Calculated properties

h-boron nitride, C interstitial defect by HSE06 (remark: a lower state may be missing; this method missed its lab check on levels) → emission width at 300 K (electron capture at charge 0) 0.65 eV
rock-salt titanium nitride, vacancy-assisted diffusion of substitutional W on Ti sites, path: the lowest for long-range travel by PBEsol (remark: not checked against measurements) → migration barrier 4.69 eV
uncovered Cu(111) surface, etch step CF4(g) → CF3 (on 1 Cu) + F (on 3 Cu) (CF4 breaking its C-F bond), 0.88 nm² cell by r2SCAN+rVV10 → zero-point correction to the activation barrier (from the adsorbed state) -0.10 eV, zero-point correction to the transition-state energy (relative to the separated reactants) -0.09 eV, zero-point correction to the adsorption energy before reaction 0.01 eV, zero-point correction to the reaction energy (from the separated reactants to the product) -0.08 eV
gas-phase dissociative electron attachment e⁻ + FeCpH(CO) → FeH(CO)⁻ + Cp by PBE0-D3(BJ)//ωB97X-D3(BJ) (remark: not checked against measurements) → thermochemical threshold energy at 0 K 2.17 eV
cubic Mo (molybdenum) (space group Im-3m, #229), Fe_Mo at the unstable stacking fault along the 1/2[11-1] slip path on (112) by PBEsol on r2SCAN geometries (remark: not checked against measurements) → segregation energy (on the site nearest the fault plane, negative if bound) -0.501 eV
θ-aluminum oxide (space group C2/m, #12), missing Al atom, in its lowest form at each charge by HSE06 (remark: a doubtful state; not checked against measurements) → relaxation volume (charge -3, Fermi level at the valence band top) -0.5 Å³, relaxation volume (charge -3, Fermi level at the conduction band bottom) -22.3 Å³, slope of the formation energy with tensile biaxial strain in the (001) plane (charge -3, Fermi level at the valence band top) 210 meV/%, slope of the formation energy with tensile strain under uniaxial stress along [100] (charge -3, Fermi level at the valence band top) -30 meV/%
clean Si(001)-2×1, with its top layer of P, neutral Sn atom on Si's site, 2.36 nm² cell by r2SCAN+rVV10 (remark: its k-points omit Γ, so the gap may be too wide) → highest occupied level of the slab (with Sn in the fourth atomic layer (between the dimer rows), relative to vacuum) -5.82 eV, lowest unoccupied level of the slab (with Sn in the fourth atomic layer (between the dimer rows), relative to vacuum) -4.64 eV, highest occupied level of the slab (with Sn in the fourth atomic layer (under a dimer row), relative to vacuum) -5.83 eV, lowest unoccupied level of the slab (with Sn in the fourth atomic layer (under a dimer row), relative to vacuum) -4.63 eV
interstitial H in amorphous Ga2O3, 180-atom sample no. 1, Fermi level at the conduction band minimum, against ½H2 by r2SCAN (remark: a learned potential made the glass; not checked against measurements) → formation energy at the most stable site (charge +1) -0.37 eV, formation energy at the most stable site (charge -1, counting only the hydride at -1) 0.50 eV, formation energy at the most stable site (charge -1, as a hydroxyl beside two trapped electrons) 0.31 eV
Mg on Ga's site with added H near the interface of amorphous HfO2 on amorphous InGa3Zn2O8, 2.9 Å into the amorphous InGa3Zn2O8 from interface 1 by r2SCAN (remark: one site in one model; shallow levels aren't counted) → stable charge with the Fermi level at the VBM of amorphous InGa3Zn2O8 1 e, stable charge with the Fermi level at the CBM of amorphous InGa3Zn2O8 0.00 e
CH3CH2OH* dissociation to CH2CH2OH* and H* on the Ru(0001) surface with 1.9 preadsorbed EtCp ligands per nm², 1.59 nm² cell by harmonic transition-state theory on rev-vdW-DF2 (remark: this method missed its lab check on clean surfaces' barriers) → log10 of the forward rate constant in s⁻¹ (200 °C) 4.0, log10 of the forward rate constant in s⁻¹ (300 °C) 5.4, log10 of the forward rate constant in s⁻¹ (400 °C) 6.4, log10 of the backward rate constant in s⁻¹ (300 °C, per site at unit coverages) 3.1
alpha-calcium fluoride, H–H defect pair (H_i–H_i), in its lowest form at each charge by DD-r2SCAN (remark: not checked against measurements) → relaxation volume (charge 0) 4.7 Å³, slope of the formation energy with tensile biaxial strain in the (001) plane (charge 0) -40 meV/%, slope of the formation energy with tensile strain under uniaxial stress along [110] (charge 0, minimum over orientations) -16 meV/%, slope of the formation energy with tensile strain under uniaxial stress along [110] (charge 0, maximum over orientations) -7 meV/%
SiClF2 surface species on a Mo3Si(110) slab with silicon termination by rev-vdW-DF2 → net Bader charge on the adsorbate -0.44 e, work function change on adsorption (one adsorbate per 1.35 nm²) 0.58 eV, highest harmonic wavenumber of the adsorbate 834 cm-1